| Crystal | Case | Theory | Remark | Result |
|---|---|---|---|---|
| substitutional N on the Ti site 1.0 Å below the Si-terminated C49-TiSi2(021) surface | axes a < c < b, N relaxes off the site | BEEF-vdW on rescaled rev-vdW-DF2 geometries | the same calculation in rev-vdW-DF2 missed its lab check on pure metals; the real surface would probably be partly covered by its own adatoms; metastable, as a structure with a displaced host atom lies lower | substitution energy (N taken from gaseous NH3 minus 3/2 H2, Ti returned to solid Ti) 2.47 eV; segregation energy (from the like site 4.5 Å deep, negative if this site is favored) -1.50 eV |
| boron incorporated at one Al lattice site 5.3 Å beneath the Al3Ta(110) surface (Al-terminated) | - | r2SCAN+rVV10 on rescaled rev-vdW-DF2 geometries | the same calculation in rev-vdW-DF2 missed its lab check on pure metals | substitution energy (B taken from gaseous BH3 minus 3/2 H2, Al returned to solid Al) 1.35 eV |
| Sb in place of one Ni atom 4.2 Å below the Al/Ni-terminated NiAl(110) surface | - | BEEF-vdW on rescaled rev-vdW-DF2 geometries | the same calculation in rev-vdW-DF2 missed its lab check on pure metals | substitution energy (Sb taken from gaseous SbH3 minus 3/2 H2, Ni returned to ferromagnetic solid Ni) 2.74 eV |
| substitutional N at a site 5.2 Å below the Rh(110) surface | N moves off-site on relaxation | RPBE on rescaled rev-vdW-DF2 geometries | the same calculation in rev-vdW-DF2 missed its lab check on pure metals | substitution energy (N taken from gaseous NH3 minus 3/2 H2, Rh returned to solid Rh) 3.55 eV |
| Ni/Si-terminated NiSi(111) with one Ni atom 1.7 Å below the surface replaced by N | lattice parameters b < a < c, N moves off the lattice site on relaxation | RPBE on rescaled rev-vdW-DF2 geometries | the same calculation in rev-vdW-DF2 missed its lab check on pure metals | substitution energy (N taken from gaseous NH3 minus 3/2 H2, Ni returned to ferromagnetic solid Ni) 1.63 eV; segregation energy (from the like site 4.0 Å deep, negative if this site is favored) -1.21 eV |
| Cu in place of one Si atom 2.7 Å below the Si-terminated hexagonal MoSi2(10-11) surface | - | BEEF-vdW on rescaled rev-vdW-DF2 geometries | the same calculation in rev-vdW-DF2 missed its lab check on pure metals | substitution energy (Cu taken from solid Cu, Si returned to solid Si) 1.06 eV; segregation energy (from the like site 4.5 Å deep, negative if this site is favored) -0.12 eV |
| Pt in place of one Ir atom 0.7 Å below the stepped Ir(211) surface | - | rev-vdW-DF2 | this method missed its lab check on pure metals | substitution energy (Pt taken from solid Pt, Ir returned to solid Ir) -0.20 eV; segregation energy (from the like site 4.6 Å deep, negative if this site is favored) -0.46 eV |
| substitutional Ge at a site 4.4 Å below the Mo(110) surface | - | BEEF-vdW on rescaled rev-vdW-DF2 geometries | the same calculation in rev-vdW-DF2 missed its lab check on pure metals | substitution energy (Ge taken from solid Ge, Mo returned to solid Mo) 0.09 eV |
| one hafnium atom incorporated on the tantalum sublattice of TaSi2 at 3.3 Å below the silicon-terminated (10-12) face | - | BEEF-vdW on rescaled rev-vdW-DF2 geometries | the same calculation in rev-vdW-DF2 missed its lab check on pure metals | substitution energy (Hf taken from solid Hf, Ta returned to solid Ta) 0.00 eV; segregation energy (from the like site 4.2 Å deep, negative if this site is favored) -0.07 eV |
| N in place of one Ru atom in the top plane of the Ru(0001) surface | N relaxes off the site | rev-vdW-DF2 | this method missed its lab check on pure metals; metastable, as the impurity lies lower away from the site | substitution energy (N taken from gaseous NH3 minus 3/2 H2, Ru returned to solid Ru) 1.70 eV; segregation energy (from the like site 4.2 Å deep, negative if this site is favored) -2.40 eV |
| sulfur incorporated at one Al lattice site 2.8 Å beneath the RuAl(100) surface (Al-terminated) | - | RPBE on rescaled rev-vdW-DF2 geometries | the same calculation in rev-vdW-DF2 missed its lab check on pure metals | substitution energy (S taken from gaseous H2S minus H2, Al returned to solid Al) 2.39 eV; segregation energy (from the like site 5.8 Å deep, negative if this site is favored) 0.38 eV |
| Co/Si-terminated CoSi2(110) with one Co atom 3.8 Å below the surface replaced by As | - | BEEF-vdW on rescaled rev-vdW-DF2 geometries | the same calculation in rev-vdW-DF2 missed its lab check on pure metals | substitution energy (As taken from gaseous AsH3 minus 3/2 H2, Co returned to ferromagnetic solid Co) 1.71 eV |